Calculated properties

amorphous HfO2 with 6.7 OH per nm², reaction SiH3Cl → SiH3* + Cl*, 1.19 nm² cell, gas at 10 Pa by transition-state theory on optB88-vdW//r²SCAN+rVV10 (remark: r2SCAN+rVV10 missed its lab check on sticking probabilities; a lower path may exist; an adduct forms first, over the path's highest saddle; one patch of a glass that a learned potential made) → log10 of the forward rate constant from the adsorbed state (s⁻¹) at 250 °C 12.7, log10 of the site-normalized forward reaction rate in s⁻¹ at 250 °C, treating the reaction as irreversible 3.7
(110) face of tungsten with a half monolayer of atomic oxygen adsorbed in threefold hollow positions (2×1 periodicity), reaction [C4H9S]* + Hf(NMe2)4 → NMe2* + [C4H9S]Hf(NMe2)3 (Hf(NMe2)4 = tetrakis(dimethylamido)hafnium) at a full inhibitor layer of butanethiol (bound by BuSH → C4H9S* + ½ H2; 5.3 per nm²), less one molecule per cell,, supercell area of 1.70 nm² by r²SCAN+rVV10 (remark: not checked against measurements; from a constrained structure, not a true saddle; the reference layer relaxed to a lower form) → E$_{TS}$ − E(separated reactants) 2.21 eV, transition-state energy relative to the adsorbed state 2.87 eV
bare TiN(100) slab, reaction [C2H5S2]* + Ru(EtCp)2 → EtCp* + [C2H5S2]Ru(EtCp)* (Ru(EtCp)2 = bis(ethylcyclopentadienyl)ruthenium) at a full inhibitor layer of 1,2-ethanedithiol (bound by ethanedithiol → C2H5S2* + ½ H2; 3.4 per nm²), less one molecule per cell,, supercell area of 1.78 nm² by optB88-vdW//r²SCAN+rVV10 (remark: not checked against measurements; an unconfirmed saddle; other bonds change too; the reference layer relaxed to a lower form) → E$_{TS}$ − E(separated reactants) 0.84 eV, transition-state energy relative to the adsorbed state 2.23 eV
a-SiO$_{2}$ (4.1 OH/nm²), reaction [C7H5O2]* + HfCl4 → Cl* + [C7H5O2]HfCl3 at a full inhibitor layer of benzoic acid (bound by PhCOOH + OH* → C7H5O2* + H2O; 3.4 per nm²), supercell area of 1.45 nm² by r²SCAN+rVV10 (remark: not checked against measurements; one patch of a glass that a learned potential made; the slab has a lower form) → energy change of reaction from isolated reactants to adsorbed products -0.42 eV, energy of the separated products relative to the separated reactants 0.30 eV
pristine Ru(0001), reaction Ru(acac)3 → C15H20O6Ru* + H* (by C-H scission; Ru(acac)3 = tris(acetylacetonato)ruthenium), A = 1.57 nm², P = 10 Pa by transition-state theory on optB88-vdW//r²SCAN+rVV10 (remark: r2SCAN+rVV10 missed its lab check on sticking probabilities; crowded by its periodic images; the adsorbed molecule has a nearly broken bond) → Arrhenius activation energy for reaction from the adsorbed state (250 °C) 1.08 eV, log10 of the forward rate constant from the adsorbed state (s⁻¹) at 250 °C 2.0
bare Cu(111), reaction [C6H5O]* + HfCl4 → Cl* + [C6H5O]HfCl3 at a full inhibitor layer of phenol (bound by phenol → C6H5O* + ½ H2; 4.7 per nm²), less one molecule per cell,, 1.48 nm² cell by r²SCAN+rVV10 (remark: not checked against measurements) → energy of the separated products relative to the separated reactants -0.47 eV